Simulation summary

- Ga$_5$As$_3$S$_3$ (#25), S vacancy, 1b (0, 0.5, 0.8): r²SCAN with HSE06 band edges zero-phonon line for hole capture in charge state -1 1.43 eV, relaxation energy for hole capture in charge state -1 0.20 eV, average vibrational quantum for hole capture by a center of charge -1 30 meV, lower bound on the Huang–Rhys factor S for hole capture in charge state -1 6.6, classical energy barrier for hole capture by multiphonon emission at charge -1 1.95 eV, emission peak energy for radiative hole capture in charge state -1 1.24 eV
- kagome iron monostannide (#191), (0001) facet, outermost layer 2 Sn, subsurface Fe$_3$Sn and, on the other side, outermost layer Fe$_3$Sn, subsurface 2 Sn: r²SCAN surface energy γ̄ (mean of top and bottom surfaces) 1.02 J m⁻², average tensile surface stress (τ$_{11}$ + τ$_{22}$)/2 2.2 N/m
- Ta$_3$Al$_2$C (#213), (100) facet, outermost layer a half layer of TaC, subsurface Al: r²SCAN γ$_{surf}$ 2.9 J m⁻²
- CdS$_{0.25}$Te$_{0.75}$ (#186), random substitutional alloy: r²SCAN+rVV10 mean separation between nearest-neighbor cadmium and sulfur atoms 2.58 Å, mean separation between nearest-neighbor cadmium and tellurium atoms 2.81 Å
- Mg3ZnO4 (Cm), Li on Zn's site: HSE06 (remark: further charges may be stable) E(−/0) - E$_{VBM}$ 0.86 eV, E$_{CBM}$ - E(−/0) 3.46 eV
- monoclinic hafnium(IV) oxide, H–Nb defect pair (H$_{i}$–Nb$_{Hf}$): PBE0 E(+/2+) - E$_{VBM}$ 3.90 eV, E(0/+) - E$_{VBM}$ 3.95 eV, E(−/0) - E$_{VBM}$ 4.65 eV, E(2−/−) - E$_{VBM}$ 5.39 eV
- Zn$_2$GeSiP$_4$ (#82), O atom occupying a P lattice site, under the most favorable growth conditions for the defect: r²SCAN with HSE06 band edges defect formation energy with E$_F$ halfway between the VBM and CBM 2.47 eV
- Ag$_2$CdSiSe$_2$S$_2$ (#42), (010) facet, outermost layer a half layer of Ag, subsurface Se, from the bulk band edges: HSE06 electron affinity (EA) 4.7 eV
- Si (elemental silicon), C–Zn defect pair (C$_{i}$–Zn$_{Si}$): HSE06 (remark: Zn_Si–C_i(+1) can rearrange into a lower defect; Zn_Si–C_i(+1) has rearranged away from the named sites; the host may rearrange around Zn_Si–C_i(+1); Zn_Si–C_i can rearrange into a lower defect; shallow levels aren't counted) highest charge state in which the defect is stable 1 e
- ScCu$_4$In (#216), Cu–In exchange defect, charge: 0: r²SCAN energy cost of swapping two nearby atoms 1.24 eV
- AlN (aluminium nitride), H–Zr defect pair (H$_{i}$–Zr$_{Al}$): HSE06 E$_b$ (Fermi energy at the valence band edge, positive = bound) -0.33 eV, E$_b$ (Fermi energy at mid-gap, positive = bound) 0.45 eV, E$_b$ (Fermi energy at the conduction band edge, positive = bound) 0.44 eV, E$_b$ (neutral pair from neutral constituents, positive = bound) 3.52 eV
- MgZn$_2$O$_3$ (#44), (132) facet, outermost layer MgZn$_2$O$_3$, subsurface MgZn$_2$O$_3$, from the bulk band edges: HSE06 electron affinity (EA) 3.6 eV